PBEsol gives SrInO6I (P312, No. 149) an electron effective mass m* of 0.48 m0.
PBEsol gives PbCdSn2S4 (C2/m) (remark: doubtful: the gap is so narrow that the bands may be inverted) an electron effective mass m* of 0.25 m0.
MS2 gives chromium phosphide (CrP2) (P-6m2, No. 187) (remark: doubtful: the gap is so narrow that the bands may be inverted) an electron effective mass m* of 0.62 m0.
HISS gives rubidium lead cadmium sulfide (Rb2PbCd2S4) (C2/m, No. 12) (remark: doubtful) an electron effective mass m* of 0.48 m0.